Computed values

| compound | symmetry | system | functional | minimum Co–B interatomic distance in charge state +2 [Å] | minimum Co–B interatomic distance in charge state +1 [Å] | minimum Co–B interatomic distance in charge state 0 [Å] | minimum Co–B interatomic distance in charge state -1 [Å] |
|---|---|---|---|---|---|---|---|
| B4C | Cm | interstitial Co | DD-RSH-CAM | 2.02 | 2.02 | 1.95 | 1.89 |